With DFT (r2SCAN), we obtain for the C_O-N_O complex in alpha-quartz SiO2 (charge 0, C1 symmetry, local vibrational mode: the highest of 2, in a phonon gap) (remark: its lab check passed, but had no case like this) a change in harmonic vibrational frequency on ¹⁵N labelling of the ¹⁴N atom of the defect of -2.8 1/cm, a change in harmonic wavenumber when the defect's carbon-12 atom is replaced by carbon-13 of -2.4 1/cm and a change in harmonic vibrational frequency on ¹⁸O labelling of a neighbouring ¹⁶O atom of -12.8 1/cm.
Calculations on interstitial N in a W(110)/m-HfO2(010)/W(110) stack (d = 1.3 Å from the electrode's outermost plane, interface 1, 9.4×10¹³ cm^-2) with hybrid DFT (HSE06) (remark: one site in one model; not checked against measurements) yield a formation energy with the electron reservoir at the electrode Fermi level and N2 molecules as the atomic reservoir of -2.78 eV.
Calculations on PbTiO3 in its perovskite form ((001)-oriented film under -1% biaxial strain, monoclinic Cm phase, pseudocubic axes with a ≤ b) with DFT (PBEsol) (remark: the same calculation in r2SCAN+rVV10 missed its lab check; functionals give different space groups; the cell is polar, so this may be a frozen ferroelectric's response; r2SCAN+rVV10 missed a lab check of how strain shifts anatase's soft mode) yield a soft-mode frequency (E ∥ a) of 53 1/cm, a wavenumber of the soft transverse optical phonon polarised along b of 53 1/cm, a frequency of the soft mode polarized along c of 54 1/cm, a soft-mode fraction of the ionic dielectric constant along a of 0.60, a b-axis soft-mode contribution normalized to the b-axis ionic dielectric constant of 0.60 and a c-axis soft-mode contribution normalized to the c-axis ionic dielectric constant of 0.83.
Calculations on one Ar atom in a-C:H with a hydrogen content of 36 at.% (simulation cell C96H54) (one amorphous cell, at the diffusion path's bottleneck, nearest atom 1.6 Å from its center in the gas-free matrix, minimum penetrant–matrix distance Ar–H 2.04 Å) with rev-vdW-DF2 on r2SCAN+rVV10 geometries (remark: not checked against measurements; the glass is a bond-switching model) yield a permeation barrier (highest point on the lowest-barrier path through the glass, relative to the free gas) of 2.41 eV and a diffusion energy barrier ΔE_diff (top of the easiest pathway through the glass, with the lowest-energy site as zero) of 2.37 eV.
Calculations on a free-standing (001) slab of polar orthorhombic (Pca21) HfO2 with 6 cation layers (P ∥ c, 1×2 supercell of area 52 Å², 2 OH⁻/H⁺ adsorbate pairs on the +/− polar faces, 1 Ca on Hf sites plus 1 V_O, dopants in the first cation layer at the + face) with PBEsol on r2SCAN+rVV10 geometries (remark: the same calculation in r2SCAN+rVV10 missed its lab check) yield a segregation energy from the film's middle (negative if favorable) of -0.403 eV per Ca.
Calculations on the gas-phase reaction Si(nPr)(OMe)3 + H2O → Si(nPr)(OH)(OMe)2 + MeOH with transition-state theory on CCSD(T)//PBE0-D3(BJ) (remark: not checked against measurements; the barrier from the reactants' complex may be much higher) yield a log10 k_eff (s⁻¹) per molecule at 100 Pa co-reactant pressure and 200 °C of -10.4, a log10 k_eff (s⁻¹) per molecule at 100 Pa co-reactant pressure and 300 °C of -8.3 and a log10 k_eff (s⁻¹) per molecule at 100 Pa co-reactant pressure and 400 °C of -6.8.
With PBEsol on r2SCAN+rVV10 geometries, we obtain for a free-standing (100) film of 8 cation layers cut from tetragonal (P42/nmc) ZrO2 (indexed on a 3.6 × 3.6 × 5.2 Å cell, with 1 H2O taken up on each face per 37 Å² cell) (remark: not checked against measurements) an energy of the uncleaved crystal above the bulk monoclinic phase (space group P21/c) of 78.7 meV per cation.
Calculations on wurtzite AlN co-doped with Mg (16.7% of cation sites) and Zr (16.7% of cation sites) ((0001) film, in-plane biaxial strain +1%, a single quasi-random Al32Mg8Zr8N48 configuration) with DFT (PBEsol) (remark: the same calculation in r2SCAN+rVV10 missed its lab check) yield an in-plane optical dielectric constant (perpendicular to c) of 5.41 and a high-frequency dielectric constant parallel to the c axis of 5.70.
With r2SCAN+rVV10, we obtain for layered hexagonal Al0.67Sc0.33N alloyed with Gd (4.17% of the cation sublattice), flat layers imposed (zero external stress, random alloy modelled by one Al30Sc16Gd2N48 SQS) (remark: not checked against measurements) a ΔE relative to wurtzite of 96.7 meV per formula unit.
Calculations on SiHN(CH3)2 on Si-terminated MnP-type RhSi(011), axes b < a < c with optB88-vdW//rev-vdW-DF2 (remark: the same calculation in rev-vdW-DF2 missed its lab check) yield an E_f (vs. CH4(g), NH3(g), SiH4(g), H2(g)) of -0.36 eV.
Calculations on C on In's site in zinc-blende InP (F-43m) (charge +1) with DFT (r2SCAN) yield an onsite force constant Φii of the carbon atom along any direction of 10.5 eV/Å².
Calculations on the reaction SiHCl3(g) → SiHCl2* + Cl* (dissociative adsorption; SiHCl2 goes to the Sn atom and Cl to the Si atom) at the two atoms of one dimer (bare Si and bare Sn) on otherwise H-covered Si(001)-2×1 (2.36 nm² cell) with transition-state theory on rev-vdW-DF2//r2SCAN+rVV10 (remark: r2SCAN+rVV10 missed its lab check on barriers) yield a log10(k/s⁻¹) from the adsorbed state at 800 °C of 9.4 and a log10(k/s⁻¹) from the adsorbed state at 1000 °C of 9.8.
Calculations on a Zn atom (bonded to 4 O; 3.82 Å from the defect) at an O vacancy (charge +2; the missing O was bonded to 1 In, 1 Ga and 1 Zn; nearest metals Zn at 2.4 Å, In at 2.9 Å, Ga at 3.2 Å, Ga at 3.3 Å and Ga at 3.4 Å) in a-In–Ga–Zn–O with cation ratio In:Ga:Zn = 1:3:2 with HSE06 on r2SCAN geometries (remark: such values missed their lab check; a learned potential made the glass) yield a C_Q (e²qQ/h) of ⁶⁷Zn of 25.6 MHz.
With LDA on PBEsol geometries, we obtain for randomly located aluminum vacancy defects (V_Al) in Os2Al3 (I4/mmm) (10% of Al sites, equivalent to 6.0 per 100 total lattice sites) an electronic density of states at the Fermi energy, N(EF) of 0.51 states/(eV atom).
With r2SCAN+rVV10//rev-vdW-DF2, we obtain for the reaction Rh(hfac)* → Rh(CF3C(O)CC(CF3)O)* + H* on Rh(111) (hfac: hexafluoroacetylacetonate) (remark: this method puts whole depositions too far uphill; the slab's lower magnetic state isn't used) a reaction energy relative to isolated adsorbed species, without coadsorbate interactions of -0.19 eV.
With r2SCAN + T-matrix and Boltzmann transport, we obtain for the Ce_Mg defect in MgO (charge state +2, free-carrier scattering neglected, defect concentration 1 × 10²⁰ cm⁻³) (remark: this method missed its lab check on dopants that give free carriers; the defect's scattering is probably a little low) a LTC at 300 K with a 20 nm boundary MFP of 14.8 W/mK, a LTC at 300 K with a 100 nm boundary MFP of 21.4 W/mK and a LTC at 300 K with a 1000 nm boundary MFP of 27.6 W/mK.